{"compound": "I transfer from adsorbed SiIN(CH₃)₂ to the Si/Ti-terminated C54-TiSi₂(131) surface (unit cell with a < b < c) to give SiN(CH₃)₂* and I*", "method": "r2SCAN+rVV10//rev-vdW-DF2", "remark": "the same calculation in rev-vdW-DF2 missed its lab check; a bond is so stretched that an adsorbate may be little more than its pieces", "Ea from the adsorbed reactant [eV]": 0.47}
{"compound": "surface reaction Al(Me-amd)(C₂H₅)₂* ⟶ Al(C₂H₅)₂* + Me-amd* on an Al-terminated Ni₂Al₃(101̄1) slab", "system": "Me-amd: N,N'-dimethylacetamidinate", "method": "RPBE//rev-vdW-DF2", "Ea from the adsorbed reactant [eV]": 0.83, "apparent activation energy relative to the gas-phase reactant [eV]": 0.43}